Formula, Symmetry, System, Functional, Remark, Result
In4S3Se3, C2, "(100) surface, 9.8 Å film", HSEsol, doubtful: it includes the strain energy of another functional's geometry, surface energy γ 0.35 J m-2
Sr₂PtCu₃Ge₄, "C222, No. 21", "bismuth-on-germanium substitution (site 3 of 3), on 1 of 12 sublattice sites", HSE06, -, D(E) averaged from about 0.4 eV below to about 0.4 eV above E_F 0.340 states/eV per atom
V₂CrS₆, "C2/m, No. 12", "two-dimensional structure, 1-layer-thick film", GAM, -, workfunction 5.81 eV
Ba₃Sr₃TiO₈, "C2/m, No. 12", -, SevenNet-l3i5+D3(BJ) (machine-learned potential), doubtful: the cell and its end members may not have kept one structure, alloy formation enthalpy from the Fm-3m parent compounds Sr₆TiO₈ and Ba₆TiO₈ 36.01 meV atom⁻¹
VRh, "Cmmm, No. 65", -, PBEsol, -, D(E) averaged from about 0.4 eV below to about 0.4 eV above E_F 0.916 states/eV per atom
WPt₃, "I4/mmm, No. 139", -, r2SCAN, -, crystal density 20.94 g cm⁻³; average distance from each atom to its closest neighbor 2.753 Å; average distance between Pt and its 12 nearest neighbours 2.784 Å
CsRb₂MgBr₅, "Immm, No. 71", "neutral bromine vacancy defect (next to 2 Mg), calculated in a cell of 36 atoms", r2SCAN, -, net μ_spin per cell 1 μ_B; largest single-site spin moment (m_max) 0.076 μ_B
BaScAu, P4/nmm, -, BEEF-vdW, -, D(E) averaged from about 0.2 eV below to about 0.2 eV above E_F 1.494 states/eV per atom
Sr₂CeO₄(010), "Pbam, No. 55", 5.1 Å thick, PBEsol, -, electron affinity (EA) 1.85 eV
Nb₄GaC₂P, "P-6m2, No. 187", "neutral carbon vacancy defect, pure-element reservoirs, 32-atom supercell", r²SCAN+rVV10+SOC, doubtful: it includes the strain energy of another functional's geometry, defect formation enthalpy ΔH_f 2.33 eV
CuGaAl(100), "P4/nmm, No. 129", 10.2 Å thick, GAM, doubtful: it includes the strain energy of another functional's geometry, surface energy γ 0.99 J m-2
ordered Bi₂Sn₀.₅Si₀.₅O₅, "Cm, No. 8", -, HSE06, doubtful: the cell and its end members may not have kept one structure, alloy formation enthalpy from the Cmc21 parent compounds Bi₂SnO₅ and Bi₂SiO₅ 3.638 meV atom⁻¹
RuSnSe(010), "P2₁/c, No. 14", 9.4 Å thick, r2SCAN, -, average distance from each atom to its closest neighbor 2.459 Å; slab thickness between the outermost nuclei 8.281 Å; shortest interatomic distance d_min 2.362 Å
SrCaLaFe3O9, P3m1, -, r2SCAN, -, formation enthalpy -2.46 eV atom⁻¹
TaNb₂Co₉(0001), "R-3m, No. 166", 6.2 Å thick, PBEsol+SOC, -, magnetic moment per atom 0.57 μB/atom
Mg2TaN3, C2/m, "(010) surface, 13.9 Å film", r²SCAN+rVV10, -, electron affinity (EA) 4.17 eV